DFT results

[LAK on r²SCAN geometries] amorphous InGaZnO4 (cooled at 270 K/ps), Zn atom (bonded to 3 O and 1 H; to 3 O without the defect; 1.89 Å from the defect) at an O vacancy holding two H (charge 0; as two H on metals; the missing O was bonded to 2 In and 1 Ga; nearest metals Ga at 1.8 Å, In at 2.3 Å, Zn at 2.8 Å, In at 2.9 Å and Zn at 3.5 Å) (remark: such values missed their lab check; a learned potential made the glass; includes a lasting rearrangement of the glass): ⁶⁷Zn NMR quadrupolar coupling parameter C_Q = 44.3 MHz